Calculated properties

| Formula | Case | Functional | Remark | Vertical photoionization energy for electron emission from charge state -3 [eV] |
|---|---|---|---|---|
| baddeleyite-type HfO2 | vacancy-Nb pair (V(O)–Nb(Hf)), O site in a shell of 4 Hf, mean radius 2.20 Å, charge states -2 and -3 with net moments of 1 μB and 2 μB respectively, the -3 state being metastable | HISS | such values missed their lab check | 0.92 |